Computed values

formula & system & method & remark & result \\
\hline
the reaction Ir(EtCp)(cod)* → Ir(cyclo[CCH2CH2CHCHCH2CH2CH])(EtCp)* + H* on Ir(211) precovered with 5.5 H per nm² & 1.82 nm² cell, cod: 1,5-cyclooctadiene & rev-vdW-DF2 & this method missed its lab check on clean surfaces' barriers; an adsorbate's ring lies on the surface, and has nearly left its metal; the barrier may be far too high, as the path may not begin at the reactant's lowest pose & forward barrier E$_a$,fwd, referenced to the adsorbed reactant 0.67 eV \\
reaction AlH2(Cp)* → AlH2* + (Cp)* on Al/Cu-terminated η2-CuAl(001) (axes b < c < a) & - & optB88-vdW//rev-vdW-DF2 & the same calculation in rev-vdW-DF2 missed its lab check; the saddle has no imaginary mode on a rigid slab & forward barrier E$_a$,fwd, referenced to the adsorbed reactant 0.47 eV; apparent activation barrier, referenced to the gas-phase reactant -1.72 eV \\
the reaction Ni(tmeda)Cl* → Ni(tmeda)* + Cl* on Al-terminated Ni2Al3(10-11) & tmeda: tetramethylethylenediamine & RPBE//rev-vdW-DF2 & - & forward barrier E$_a$,fwd, referenced to the adsorbed reactant 0.16 eV \\
reaction Ru(dmbd)(CO)3* → Ru(dmbd)(CO)2* + CO* on Ru(10-15) precovered with 5.9 O per nm² & 1.69 nm² cell, dmbd: 2,3-dimethylbutadiene & RPBE//rev-vdW-DF2 & the search may have missed a lower arrangement of the layer & forward barrier E$_a$,fwd, referenced to the adsorbed reactant 0.11 eV; apparent activation barrier, referenced to the gas-phase reactant -0.13 eV \\
reaction Hf(HN(CH3)2)(N(CH3)2)2(NH2)(Cp)* → Hf(N(CH3)2)2(NH2)(Cp)* + HN(CH3)2* on Hf/N-terminated HfN(100) & - & rev-vdW-DF2 & this method missed its lab check; only an estimate, as no saddle converged & forward barrier E$_a$,fwd, referenced to the adsorbed reactant 0.27 eV \\
surface reaction SiH$_3$N(CH$_3$)$_2$* → N(CH$_3$)$_2$* + SiH$_3$* over Si-terminated tetragonal MoSi$_2$(112) pre-covered by 8.1 adsorbed CO per square nanometre & 1.24 nm² of surface per periodic cell & r2SCAN+rVV10//rev-vdW-DF2 & the same calculation in rev-vdW-DF2 missed its lab check on clean surfaces' barriers; the surface itself rearranges; the layer rearranges into a lower form than its reference; the layer has a lower arrangement that the search missed; counts from the reactant's rearranged layer; the top may be too high, as its layer is in a higher form than the reactant's; may include a further rebuilding of the surface & forward barrier E$_a$,fwd, referenced to the adsorbed reactant 2.32 eV \\
MoO$_2$Br$_2$(ads) → MoOBr$_2$(ads) + O(ads) on Mo(321) at an Al precoverage of 5.4 nm⁻² & 1.11 nm² of surface per periodic cell & r2SCAN+rVV10//rev-vdW-DF2 & the same calculation in rev-vdW-DF2 missed its lab check on clean surfaces' barriers; it may split as it lands & forward barrier E$_a$,fwd, referenced to the adsorbed reactant 0.43 eV \\
reaction HCl* → Cl* + H* on Si-terminated PtSi(011) (axes b < a < c) precovered with 6.3 Cl per nm² & 1.58 nm² of surface per periodic cell & r2SCAN+rVV10//rev-vdW-DF2 & the same calculation in rev-vdW-DF2 missed its lab check on clean surfaces' barriers; the surface itself rearranges & forward barrier E$_a$,fwd, referenced to the adsorbed reactant 0.69 eV; apparent activation barrier, referenced to the gas-phase reactant 0.52 eV; transition-state destabilisation relative to the clean surface, both energies referenced to the gas (positive = less stable) 0.68 eV \\
the reaction Cu(dmap)2* → Cu(CH3N(CH3)CH2C(CH3)O)(dmap)* + H* on Al-terminated θ-CuAl2(001) & dmap: 1-dimethylamino-2-propoxide & r2SCAN+rVV10//rev-vdW-DF2 & the same calculation in rev-vdW-DF2 missed its lab check; a bond is so stretched that an adsorbate may be little more than its pieces; the barrier may be too low, as DFT didn't follow the whole path; the barrier may be far too high, as the path may not begin at the reactant's lowest pose & forward barrier E$_a$,fwd, referenced to the adsorbed reactant 1.81 eV \\
decomposition of SiH$_3$CH$_3$* to SiH$_2$CH$_3$* + H* over Ni/Si-terminated NiSi(111) in the presence of preadsorbed atomic chlorine (6.9 atoms/nm²) & 1.16 nm² of surface per periodic cell & RPBE//rev-vdW-DF2 & the saddle has no imaginary mode on a rigid slab; the surface itself rearranges; the reactant is unbound in this method, so this means little & forward barrier E$_a$,fwd, referenced to the adsorbed reactant 0.46 eV \\
reaction Ta(NH2)Cp2* → TaCp2* + NH2* on N-terminated ε-TaN(10-11) & - & rev-vdW-DF2 & this method missed its lab check & forward barrier E$_a$,fwd, referenced to the adsorbed reactant 0.48 eV \\
the reaction CHCHC* → C2H2* + C* on Rh(100) & - & RPBE//rev-vdW-DF2 & - & forward barrier E$_a$,fwd, referenced to the adsorbed reactant 0.40 eV \\